Computed values

Task: estimate the r²SCAN+rVV10 result for C7H10OS4Si (P-1).
Answer: principal EFG component V_zz at the Si site -1.52 ×10²¹ V/m², (V_xx − V_yy)/V_zz at the Si site 0.38, principal EFG component V_zz at the O site -12.4 ×10²¹ V/m², (V_xx − V_yy)/V_zz at the O site 0.26, absolute value of the nuclear quadrupole coupling constant of oxygen 7.68 MHz and frequency of the uppermost O NQR line 2.27 MHz

Q: What does r²SCAN+rVV10 give for InPmPbBr6 (P-31c)?
A: The principal EFG component V_zz at the Br site is -11.3 ×10²¹ V/m², the (V_xx − V_yy)/V_zz at the Br site is 0.49, the absolute value of the nuclear quadrupole coupling constant of bromine is 84.5 MHz and the frequency of the uppermost Br NQR line is 43.9 MHz.

Task: estimate the r²SCAN+rVV10 result for Sn2CaSb (P4/mmm).
Answer: principal EFG component V_zz at the Sb site 27.3 ×10²¹ V/m², (V_xx − V_yy)/V_zz at the Sb site 0.00, absolute value of the nuclear quadrupole coupling constant of antimony 359 MHz and frequency of the uppermost Sb NQR line 108 MHz

Q: What does r²SCAN+rVV10 give for In3CuP2Te2 (P-4m2)?
A: The principal EFG component V_zz at the Cu site is -1.05 ×10²¹ V/m², the (V_xx − V_yy)/V_zz at the Cu site is 0.00, the absolute value of the nuclear quadrupole coupling constant of copper is 5.59 MHz, the frequency of the uppermost Cu NQR line is 2.79 MHz, the principal EFG component V_zz at the P site is -0.76 ×10²¹ V/m² and the (V_xx − V_yy)/V_zz at the P site is 0.52.

Q: What does r²SCAN give for Ti2ZrC3 (P-3m1)?
A: The principal EFG component V_zz at the Zr site is 0.46 ×10²¹ V/m², the (V_xx − V_yy)/V_zz at the Zr site is 0.00, the absolute value of the nuclear quadrupole coupling constant of zirconium is 1.94 MHz, the frequency of the uppermost Zr NQR line is 0.583 MHz, the principal EFG component V_zz at the Ti site is -0.14 ×10²¹ V/m² and the (V_xx − V_yy)/V_zz at the Ti site is 0.00.

Q: What does r²SCAN give for Ni6MgAs3P (P-6m2)?
A: The principal EFG component V_zz at the Mg site is -0.56 ×10²¹ V/m², the (V_xx − V_yy)/V_zz at the Mg site is 0.00, the absolute value of the nuclear quadrupole coupling constant of magnesium is 2.69 MHz, the frequency of the uppermost Mg NQR line is 0.807 MHz, the principal EFG component V_zz at the As site is -3.73 ×10²¹ V/m² and the (V_xx − V_yy)/V_zz at the As site is 0.98.

Task: estimate the r²SCAN result for Cu2PdMn (P4/mmm).
Answer: principal EFG component V_zz at the Mn site 2.40 ×10²¹ V/m², (V_xx − V_yy)/V_zz at the Mn site 0.00, absolute value of the nuclear quadrupole coupling constant of manganese 19.1 MHz, frequency of the uppermost Mn NQR line 5.74 MHz, principal EFG component V_zz at the Pd site -1.53 ×10²¹ V/m² and (V_xx − V_yy)/V_zz at the Pd site 0.00

Task: estimate the r²SCAN result for Cu3NiY4 (Pm).
Answer: principal EFG component V_zz at the Ni site -4.59 ×10²¹ V/m², (V_xx − V_yy)/V_zz at the Ni site 0.03, absolute value of the nuclear quadrupole coupling constant of nickel 18.0 MHz and frequency of the uppermost Ni NQR line 8.98 MHz

Task: estimate the r²SCAN result for AlNbRu2 (P4/mmm).
Answer: principal EFG component V_zz at the Ru site -4.15 ×10²¹ V/m², (V_xx − V_yy)/V_zz at the Ru site 0.00, absolute value of the nuclear quadrupole coupling constant of ruthenium 46.2 MHz, frequency of the uppermost Ru NQR line 13.9 MHz, principal EFG component V_zz at the Nb site 3.31 ×10²¹ V/m² and (V_xx − V_yy)/V_zz at the Nb site 0.00

Q: What does r²SCAN give for CaNiPd (Imma)?
A: The principal EFG component V_zz at the Ca site is -0.24 ×10²¹ V/m², the (V_xx − V_yy)/V_zz at the Ca site is 0.79, the absolute value of the nuclear quadrupole coupling constant of calcium is 0.235 MHz, the frequency of the uppermost Ca NQR line is 0.047 MHz, the principal EFG component V_zz at the Ni site is 2.26 ×10²¹ V/m² and the (V_xx − V_yy)/V_zz at the Ni site is 0.62.

Q: What does r²SCAN give for ZnGa4Al (C2/c)?
A: The principal EFG component V_zz at the Zn site is 3.37 ×10²¹ V/m², the (V_xx − V_yy)/V_zz at the Zn site is 0.41, the absolute value of the nuclear quadrupole coupling constant of zinc is 9.96 MHz, the frequency of the uppermost Zn NQR line is 2.89 MHz, the principal EFG component V_zz at the Al site is -0.86 ×10²¹ V/m² and the (V_xx − V_yy)/V_zz at the Al site is 0.49.

Q: What does r²SCAN+rVV10 give for Cs2Mg2S3 (C2/m)?
A: The principal EFG component V_zz at the Cs site is -10.1 ×10²¹ V/m², the (V_xx − V_yy)/V_zz at the Cs site is 0.81, the absolute value of the nuclear quadrupole coupling constant of cesium is 0.834 MHz, the frequency of the uppermost Cs NQR line is 0.166 MHz, the principal EFG component V_zz at the Mg site is -0.92 ×10²¹ V/m² and the (V_xx − V_yy)/V_zz at the Mg site is 0.94.

Q: What does r²SCAN give for Nb3Zr (Cmcm)?
A: The principal EFG component V_zz at the Zr site is -1.54 ×10²¹ V/m², the (V_xx − V_yy)/V_zz at the Zr site is 0.82, the absolute value of the nuclear quadrupole coupling constant of zirconium is 6.55 MHz and the frequency of the uppermost Zr NQR line is 1.79 MHz.

Q: What does r²SCAN give for Ag3AlS3 (P21/c)?
A: The principal EFG component V_zz at the Al site is -1.34 ×10²¹ V/m², the (V_xx − V_yy)/V_zz at the Al site is 0.96, the absolute value of the nuclear quadrupole coupling constant of aluminum is 4.74 MHz and the frequency of the uppermost Al NQR line is 1.26 MHz.

Task: estimate the r²SCAN+rVV10 result for La2SiAs (Cmcm).
Answer: principal EFG component V_zz at the Si site -4.27 ×10²¹ V/m², (V_xx − V_yy)/V_zz at the Si site 0.49, principal EFG component V_zz at the As site -0.55 ×10²¹ V/m², (V_xx − V_yy)/V_zz at the As site 0.57, absolute value of the nuclear quadrupole coupling constant of arsenic 4.14 MHz and frequency of the uppermost As NQR line 2.18 MHz

Q: What does r²SCAN give for TaCa7Si2N9 (P2_1/m)?
A: The principal EFG component V_zz at the Ta site is 35.2 ×10²¹ V/m², the (V_xx − V_yy)/V_zz at the Ta site is 0.14, the absolute value of the nuclear quadrupole coupling constant of tantalum is 2696 MHz and the frequency of the uppermost Ta NQR line is 576 MHz.

Q: What does r²SCAN give for CsHg(NO3)Cl2 (P63/mmc)?
A: The principal EFG component V_zz at the O site is 21.3 ×10²¹ V/m², the (V_xx − V_yy)/V_zz at the O site is 0.79, the absolute value of the nuclear quadrupole coupling constant of oxygen is 13.2 MHz and the frequency of the uppermost O NQR line is 3.60 MHz.

Q: What does r²SCAN give for CaAsP (Cc)?
A: The principal EFG component V_zz at the Ca site is -1.96 ×10²¹ V/m², the (V_xx − V_yy)/V_zz at the Ca site is 0.77, the absolute value of the nuclear quadrupole coupling constant of calcium is 1.93 MHz, the frequency of the uppermost Ca NQR line is 0.388 MHz, the principal EFG component V_zz at the As site is -28.4 ×10²¹ V/m² and the (V_xx − V_yy)/V_zz at the As site is 0.45.

Q: What does r²SCAN give for CrGdON (Pca2_1)?
A: The principal EFG component V_zz at the N site is -0.72 ×10²¹ V/m², the (V_xx − V_yy)/V_zz at the N site is 0.72, the absolute value of the nuclear quadrupole coupling constant of nitrogen is 0.358 MHz and the frequency of the uppermost N NQR line is 0.333 MHz.

Q: What does r²SCAN give for Nb2W3Mo6 (C2/m)?
A: The principal EFG component V_zz at the Nb site is 3.02 ×10²¹ V/m², the (V_xx − V_yy)/V_zz at the Nb site is 0.77, the absolute value of the nuclear quadrupole coupling constant of niobium is 23.4 MHz and the frequency of the uppermost Nb NQR line is 3.70 MHz.

Q: What does r²SCAN+rVV10 give for CdRb4Cl6 (R-3c)?
A: The principal EFG component V_zz at the Cd site is -0.052 ×10²¹ V/m², the (V_xx − V_yy)/V_zz at the Cd site is 0.00, the principal EFG component V_zz at the Cl site is 6.41 ×10²¹ V/m², the (V_xx − V_yy)/V_zz at the Cl site is 0.18, the absolute value of the nuclear quadrupole coupling constant of chlorine is 12.7 MHz and the frequency of the uppermost Cl NQR line is 6.37 MHz.

Task: estimate the r²SCAN result for GaZn2 (Cmcm).
Answer: principal EFG component V_zz at the Ga site -6.04 ×10²¹ V/m², (V_xx − V_yy)/V_zz at the Ga site 0.66, absolute value of the nuclear quadrupole coupling constant of gallium 25.0 MHz and frequency of the uppermost Ga NQR line 13.4 MHz

Task: estimate the r²SCAN result for Rh6NiCr2 (Fmmm).
Answer: principal EFG component V_zz at the Cr site -1.88 ×10²¹ V/m², (V_xx − V_yy)/V_zz at the Cr site 0.16, absolute value of the nuclear quadrupole coupling constant of chromium 6.83 MHz, frequency of the uppermost Cr NQR line 3.43 MHz, principal EFG component V_zz at the Ni site -2.65 ×10²¹ V/m² and (V_xx − V_yy)/V_zz at the Ni site 0.02

Q: What does r²SCAN give for CuLa4Ge3 (Pmm2)?
A: The principal EFG component V_zz at the Cu site is 6.09 ×10²¹ V/m², the (V_xx − V_yy)/V_zz at the Cu site is 0.38, the absolute value of the nuclear quadrupole coupling constant of copper is 32.4 MHz and the frequency of the uppermost Cu NQR line is 16.6 MHz.